{"compound": "scheelite-type BaMoO4", "space_group": "I41/a", "system": "on the r2SCAN structure", "method": "r2SCAN0", "calculated minimum direct band gap [eV]": 6.65, "measured": "optical gap 4.3 eV (scheelite, powder, solid-state synthesis at 900 C, crystallite size 154 nm, UV-Vis absorption)"}